## initially bare MgO(100), then modified (O replaced by 2 F: 8.5 per nm²), recoil ejection of MgF4 from the surface, kick along the outward normal to the group MgF4 as a whole with ligands that it shared with its neighbours, which has 1 Mg-O and 6 F-Mg bonds to the surface and whose Mg is outermost, 1.41 nm² cell at 0 K, one trajectory after a recoil of 11.25 eV, the departing fragment being the kicked atoms with any ligands that hung on them, less any that have broken away
r2SCAN molecular dynamics results
force pulling the departing fragment back (at 12.87 fs): 6.16 eV/Å
force pulling the departing fragment back (at 25.16 fs): 5.35 eV/Å
force pulling the departing fragment back (at 42.96 fs): 4.53 eV/Å
force pulling the departing fragment back (at 65.77 fs): 2.98 eV/Å
force pulling the departing fragment back (at 95.77 fs): 2.41 eV/Å
force pulling the departing fragment back (at 146.77 fs): -0.25 eV/Å

## Al(CH2CHCH2)(CH3)2 on Al-terminated NiAl(100)
optB88-vdW//rev-vdW-DF2 results
remark: the same calculation in rev-vdW-DF2 missed its lab check on binding energies
harmonic free energy of adsorption at 10 Pa (200 °C): -1.28 eV
harmonic free energy of adsorption at 10 Pa (300 °C): -0.97 eV
harmonic free energy of adsorption at 10 Pa (400 °C): -0.66 eV

## Ru(dmpd)2* → Ru(CH3C(CH)CHC(CH2)CH3)(dmpd)* + H* on Ru(0001) with 3.8 NH nm⁻² preadsorbed, 1.59 nm² cell, dmpd: 2,4-dimethylpentadienyl
r2SCAN+rVV10//rev-vdW-DF2 results
remark: the same calculation in rev-vdW-DF2 missed its lab check on clean surfaces' barriers
activation barrier from the adsorbed reactant: 0.13 eV
energy of the transition state less that on the clean surface, both relative to the gas: 0.69 eV

## HfO2/SiO2 bilayer on (001)-oriented Si0.75Ge0.25 epitaxially strained to the Si lattice, O atom (bonded to 2 Si at 1.60 to 1.64 Å with an angle of 143°; 5.0 Å from the defect's centre; 1.1 Å into the amorphous SiO2 from the Si0.75Ge0.25/SiO2 interface at the channel's upper face) at a Si vacancy with added 3 H (charge -1; 3.2 Å into the Si0.75Ge0.25 from the Si0.75Ge0.25/SiO2 interface at the channel's upper face) in a stack
HSE06 ΔSCF results
remark: atoms' shifts narrowly missed their lab check; one small model of the interface; the alloy is an ordered stand-in
core-level O 1s binding-energy shift (relative to the mean line inside the amorphous SiO2 on the channel's upper face without the defect): -0.77 eV

## CO adsorbed on GaN(0001), with H on three in four of the top Ga atoms, coverage 0.95 per nm², intact
r2SCAN+rVV10 results
remark: the slab has an unscreened polarization field
deformation energy of the surface: 0.12 eV
deformation energy of the adsorbate: 0.00 eV
interaction energy of the deformed adsorbate and surface: -0.95 eV
nonlocal dispersion term of the adsorption energy: -0.15 eV
zero-point energy change on adsorption: 0.05 eV
highest harmonic wavenumber of the adsorbate: 2257 cm-1

## amorphous GaZnO_x (Ga/Zn = 2/1), O atom (neighbours Ga at 1.82 Å (which has 4 O), Ga at 1.92 Å (5 O), Ga at 1.94 Å (4 O); 2.7 Å from the defect) at an O vacancy (charge 0; the missing O was bonded to 2 Ga and 1 Zn; nearest metals Zn at 1.5 Å, Ga at 1.6 Å, Ga at 1.8 Å, Ga at 3.1 Å and Ga at 3.3 Å)
LAK with a full core hole on r2SCAN geometries results
remark: such values missed their lab check; a learned potential made the glass
shift of the onset of the O K-edge absorption (relative to the same atom without the defect): -0.45 eV
shift of the centroid of the O K-edge absorption (relative to the same atom without the defect): 0.04 eV

## orthorhombic Hf0.5Zr0.5O2 between W(001) electrodes with 6.0 more O per nm², O atom (bonded to 1 Zr at 2.12 Å, 2 W at 2.15 to 2.17 Å and 1 La at 2.53 Å; bonded to the added La; 1.5 Å outside the electrode's outer plane that the polarization points towards) at La on Zr's site (2.7 Å into the orthorhombic Hf0.5Zr0.5O2 from the electrode's outer plane that the polarization points towards) in a stack
r2SCAN ΔSCF results
remark: atoms' shifts narrowly missed their lab check; one small model of the interface; the stack has a lower, rebuilt form; includes a wider rearrangement of the stack; the oxide's binding energies are probably too high
core-level O 1s binding energy (from the Fermi level, calibrated to one measured line): 530.67 eV

## polar o-Hf0.5Zr0.5O2 co-doped on the cation sublattice with Ba (3.12%) and Ta (6.25%), stress-free boundary conditions, one quasirandom Zr15Hf14Ta2BaO64 simulation cell, whole-cell polarization switching that swaps polar and spacer layers
r2SCAN+rVV10 results
volume per cation site (at the transition state): 34.14 Å³
calculated band gap (at the transition state): 4.30 eV